Simulation summary

At the PBE+D4 level, ZnS (space group P63/mmc) (remark: doubtful: it includes the strain energy of another functional's geometry) shows an energy relative to the P63mc (form 1) structure of 281.9 meV/atom. At the GFN1-xTB (tight binding) level, 2H-silicon carbide (from an initial WZ structure) shows an energy relative to the P63mc (form 1) structure of 30.19 meV/atom.